Simulation summary

According to GW (G0W0@r²SCAN), MgZnTeSe [R3m] (start: r²SCAN) has a calculated electronic band gap of 3.08 eV.